## PdAs2 (Pnnm), wavelength: 633, thickness: 10
r2SCAN, from the optical spectrum results
plasma energy of the free electrons: 3.52 eV

## tetragonal MnHf₃N₃ (P4/mmm, tetragonal), wavelength: 633, thickness: 10
r2SCAN, from the optical spectrum results
plasma energy of the free electrons: 5.06 eV

## YB2C2 (P4/mbm), wavelength: 633, thickness: 10
r2SCAN, from the optical spectrum results
plasma energy of the free electrons: 5.22 eV

## Pa3Os2RhP3 (P3m1), wavelength: 633, thickness: 10
r2SCAN, from the optical spectrum results
plasma energy of the free electrons: 2.85 eV